CaAl2Ge2 [P-3m1], on the lattice of YAl2Ge2
functional: WC
near-Fermi-level density of states (DOS, window half-width ≈ 0.2 eV): 0.180 states/eV per atom